First-principles data

Crystal	Space group	Theory	Result
ordered GaP0.2As0.8	Cm, #8	PBEsol+D3(BJ)	harmonic mean of the directional hole effective masses 0.110 m₀
Sc2Cr3Si5	Ibam, #72	GGA-PBE	a-axis lattice constant 9.210 Å; b 12.23 Å; cell length c 5.242 Å